Calculated properties

[HSE06 on r2SCAN+rVV10 geometries] wurtzite GaN with Sr on 25% of the cation sites and Zr on 25% of the cation sites, stress-free, one quasi-random Ga24Sr12Zr12N48 cell (remark: this method missed its lab check): calculated band gap (counting any defect levels) = 2.28 eV
[r2SCAN+rVV10] bare Ir(111), band of the symmetric N-C stretch of CH3 bonded to N (one mode per cell) at the reacting site before the step NMe2* + H* → HNMe2 (earlier: HNMe2 dissociates at a bond to H), 1.0 nm² cell (remark: such values missed their lab check in r2SCAN+rVV10): harmonic frequency = 918 cm⁻¹, harmonic frequency with H replaced by D = 799 cm⁻¹
[r2SCAN on HSE06 geometries] α-quartz silica, defect pair of interstitial Li and an Al-for-Si substitution, charge -1, spin 1/2, about C1 symmetry, nucleus: O with 2 Si at 1.60 to 1.67 Å, 1.67 Å from the atom with the most spin (remark: this charge is never the stable one; in a test radical the isotropic part was over 25% off the all-electron value): isotropic ¹⁷O hyperfine constant A_iso = -103 MHz, ¹⁷O dipolar hyperfine coupling T (A∥ = a_iso + 2T) = -15.0 MHz
[r2SCAN meta-GGA] added Ag atom in a-HfO2, in charge state 0, mean value across supercells (remark: not checked against measurements; a learned potential made the glass; a lower path may be missing; charge or spin leaves the guest in some cells; may be too low, as a lower state was found): E_m (10 Å, from lowest-energy site) = 2.80 eV
[optB88-vdW//rev-vdW-DF2] elementary step SiCl4* → SiCl3* + Cl* on Si-terminated WSi2(112) (tetragonal phase) at an initial Cl* coverage of 4.8 nm⁻², slab area 1.24 × 10⁻¹⁴ cm² per cell (remark: not checked against measurements; the surface itself rearranges; the layer rearranges into a higher form than its reference, and a lower one may exist): ΔE_r (each adsorbed species calculated separately) = -0.26 eV
[r2SCAN meta-GGA] AlN (aluminum nitride) (space group P63mc), substitutional As on the N site at a mixed-type threading dislocation with b = a + c, b = 1/3⟨11-23⟩, line direction [0001], slip plane (1-100), lowest-energy core found, one defect every 10.0 Å along the line: nearest-neighbor distance of As in bulk, q = 0 = 2.23 angstrom, Löwdin charge of As in the bulk, charge state 0 = -0.50 e, ΔV_rel (bulk, q = 0) = 17.6 Å^3
[r2SCAN ΔSCF on HSE06 geometries] HfO2/Si(001), Si atom (bonded to 1 N at 1.83 Å and 3 Si at 2.34 to 2.47 Å; bonded to the added N; 1.7 Å into the Si from the interface) at a Si dangling bond (backed by three Si) with N in place of the Si (charge 0; 1.0 Å into the Si from the interface) in a stack (remark: atoms' shifts narrowly missed their lab check; one small model of the interface; the frozen core made Si's shifts 12% too large in test molecules): ΔE_B(Si 2p) relative to the same atom in the defect-free system = 0.93 eV
[DD-RSH-CAM] cubic lanthana (space group Ia-3), Ag-for-La substitution, 24d Wyckoff site with 6 oxygen neighbors, average site–O distance 2.45 Å (remark: less sure for a partly filled d or f shell; r2SCAN misplaces the host's 4f levels; the host's gap may be too wide): (4−/2−) thermodynamic transition level above the valence band edge = 5.70 eV, (4−/2−) thermodynamic transition level below the conduction band edge = 0.52 eV
[harmonic transition-state theory on optB88-vdW//rev-vdW-DF2] reaction Hf(cyclo[CCHCHCHCH])CpCl2* → HfCpCl2* + cyclo[CCHCHCHCH]* on Si-terminated HfSi(210) (axes b < c < a) (remark: the same calculation in rev-vdW-DF2 missed its lab check on barriers; an adsorbate's ring lies on the surface, and has nearly left its metal; no saddle was found on the path): log10 of the forward rate constant in s⁻¹ at 200 °C = 7.9, log10 of the forward rate constant in s⁻¹ at 300 °C = 9.0, log10 of the forward rate constant in s⁻¹ at 400 °C = 9.7
[RPBE//r2SCAN+rVV10] amorphous Si2N2O with 1.7 × 10¹⁴ NH2/cm², 3.4 × 10¹⁴ OH/cm² and 3.4 × 10¹⁴ NH/cm², etch step (*NH)2(*O)Si(OH) + HF(g) + H2O(g) → (*NH)2SiF(OH) + *OH + H2O(g) (HF breaking the Si-O back bond, with H2O as the proton's relay), at the Si atom initially bonded to two O (1.62, 1.66 Å) and two N (1.70, 1.73 Å), 1.66 Å bond cleaved, 1.18 nm² surface cell (remark: not checked against measurements; one patch of a glass that a learned potential made; one site of one small amorphous model; the surface is metastable, as it has a lower form): combined adsorption energy E_ads of both molecules in the pre-reaction complex (negative if favourable) = -0.82 eV
[CCSD(T)//ωB97X-D3(BJ)] gas-phase dissociative ionization e⁻ + SbPhCl2 → SbPhCl⁺ + Cl + 2 e⁻ (remark: not checked against measurements): minimum energy thermochemically required for the reaction at 0 K = 10.77 eV
[r2SCAN+rVV10] a-SiC:H (42 at.% H, Si40C44H60), reaction Si-H + HBr → Si-Br + H2 of one molecule with one Si-H bond, representative Si–H bond (1.48 Å) at an Si with 1 H, 1 C and 2 Si neighbours, the leaving H having 1 Si neighbours (remark: the glass is a bond-switching model; includes a lasting rearrangement of the glass): zero-point energy correction to the energy of reaction (from the gas-phase molecule and the empty glass, with the by-product released as free gas) = -0.09 eV